First-principles data

We ran WC on GaHf5N4 [I4/m] (at 6 GPa) and found that its density of states within about 0.2 eV of the Fermi level is 0.305 states/eV per atom. We ran HSE06+BSE on ceria (CeO2) (+1.5% axial strain in the [001] direction) (remark: doubtful) and found that its binding energy of the lowest direct exciton is 0.434 eV, its energy of the lowest bright exciton is 3.180 eV and its refractive index at 589 nm with excitons is 2.755. In experiments on unstrained CeO2 (fluorite, Fm-3m), the refractive index is 2.2 (infrared). When PdRh2Ga3 [P4/mmm] is calculated with r²SCAN, the resistivity times mean free path, ρλ (along c) is 11.17 10⁻¹⁶ Ω m². We ran HSE12s on Cu2RuW [I-4m2] and found that its volume is 13 Å³ per atom.